According to PBEsol at r²SCAN's lattice, the complex formed by Si at the Hf position and interstitial H in ferroelectric orthorhombic HfO2 (charge -1, C1 symmetry, local vibrational mode: the highest of 6, mainly a stretch of Si-H) has a harmonic vibrational frequency of 2597 cm⁻¹.

According to r²SCAN with HSE06 band edges, Ga at the Zr position in ordered Hf0.5Zr0.5O2 (P2_1, No. 4) (an ordered alloy, with the pure elements as reservoirs) (remark: not checked against measurements) has a defect formation energy with EF halfway between the VBM and CBM of 6.06 eV and a defect charge state q (EF at midgap) of -1 e.